Computed values

compound, space group, theory, result
Zr7Ni3, P63mc, DFT (r2SCAN), bulk elastic modulus 109 GPa
SrNaBr3, "R-3, no. 148", DFT (r2SCAN), shear modulus 7 GPa; elastic modulus 19 GPa